Computed values

CaLaNi2Pb2 in P-3m1; DFT-r2SCAN; ρ_calc 8.513 g/cc; average nearest-neighbor distance ⟨d_NN⟩ 2.865 Å; a 4.619 Å; c 7.504 Å; Ni-site bond length averaged over the 3 nearest neighbours 2.667 Å
Au4Cu3In in I4/mmm, #139, +2.4% uniaxial strain along [100]; DFT-PBEsol (remark: doubtful); strain-induced change in total energy 0.987 meV per atom